CoGeAs (space group Pmn2₁) by r2SCAN meta-GGA (remark: the magnetic order is undecided) → net magnetic moment μ 0.08 Bohr magnetons per atom
GdIBr2 (space group C2/m) by r2SCAN+rVV10 → average volume per atom 38.3 A^3/atom
Si: silicon with 2 Sn added and 3 Si removed, structure 9069bd by our DFT code (PBEsol) → E_rel (start = 0) 0.01 eV
AlSbO4 (space group I41md) by r2SCAN meta-GGA → bulk modulus 222 GPa
ClV⁺ in strained 3C-SiC (side: Sn, back: Ge, ε = (+0.6, +0.2, 0)%) by our DFT code (PBE, 216 sites) → D value 958.8 MHz, rhombic zero-field splitting parameter E 11.4 MHz, isotropic hyperfine coupling of ¹³C at C1 83.2 MHz, dipolar hf parameter b (¹³C, C1) 19.9 MHz
Na₃NO₄ (space group Pmn2₁) by HSE06 hybrid DFT → theoretical minimum direct band gap 5.38 eV
AcBO₃ (space group P2₁/m) by r2SCAN meta-GGA → ΔHf -3.35 eV/atom
ScFeP (space group Pnma) by r2SCAN meta-GGA → average volume per atom 14.4 A^3/atom
AcH₃(111) surface (space group Fm3̄m) by r2SCAN+rVV10 → specific surface energy 0.79 J/m^2
SrHF (space group P4₂/mmc) by r2SCAN meta-GGA → average volume per atom 16.3 A^3/atom
ZnO doped to 10^18.3 cm⁻³ with nitrogen and grown at 700 °C in 10^−0.5 bar of hydrogen with the anion chemical potential a fraction 0.9 of the way from the anion-poor to the anion-rich limit by our DFT code (r2SCAN) (remark: hydrogen from H2 or its compound with the anion, whichever gives it the lower chemical potential) → EF(300 K) 1.17 eV, acceptor level measured from the valence-band edge 0.627 eV, chemical potential excess over saturation 2.17 eV
PdBi(101̄0) surface (space group P6₃/mmc) by DFT (PBE) → specific surface energy 0.63 J/m^2
NaMgScBr₆ (space group Fdd2), ion: Na, by: interstitial by the learned potential PET-MAD (on structures that it relaxed and DFT didn't) → migration energy of interstitial sodium from a machine-learned potential 0.49 eV, Em (Na_i, 3D, MLIP) 0.76 eV
beryllium-doped GaP containing 25 mol% GaAs, with a dopant concentration of 10^17.25 cm⁻³, after growth in 10^−1 bar of hydrogen at 1000 °C and anion share 0.5 followed by annealing at 475 °C by VASP (PBEsol with hybrid band edges) → log10 of the free hole concentration p in cm⁻³ 17.22, acceptor level measured from the valence-band edge 0.0345 eV, log10 of the compensating charge density in cm⁻³ 14.19, chemical potential excess over saturation -1.24 eV
GaAs (dopant: Be, doping density: 10^18.85/cm³, growth: 800 °C at anion share 0.5) by VASP (PBEsol with hybrid band edges) → log10 of the free hole concentration p in cm⁻³ 18.85, log10 of the compensating charge density in cm⁻³ 15.04, chemical potential excess over saturation -0.496 eV
TeOBr2 (space group P21/m) by DD-r2SCANH with spin-orbit coupling → theoretical Eg 3.05 eV
ScSbO3 (space group Pnma) by HSE06 hybrid DFT → theoretical Eg 3.34 eV
BiICl₂ (space group P1̄) by r2SCAN meta-GGA → ε_elec from r2SCAN 4.55
FeAl₂Te₄ (space group I4̄) by r2SCAN meta-GGA → largest site-resolved magnetic moment 3.37 Bohr magnetons, magnetization 0.00 T, energy by which FM order is favored over the best competing order -5 meV per magnetic atom
AlSnTaO₆ (space group P4₂nm) by r2SCAN+rVV10 → ΔHf -2.79 eV/atom
distorted perovskite SrHfS₃ by r2SCAN+rVV10 → net magnetic moment μ 0.00 Bohr magnetons per atom
Ac2BiAs (space group P4/mmm) by r2SCAN meta-GGA → ρ_calc 8.19 g/cm³, cohesion energy 4.52 eV/atom
K₇LiSc₈Cl₁₆F₁₆(010) surface (space group Fmm2) by r2SCAN meta-GGA → specific surface energy 0.41 J/m^2
RbIr2P2 (space group I4/mmm), (001) surface, another cut by r2SCAN+rVV10 → specific surface energy 0.73 J/m^2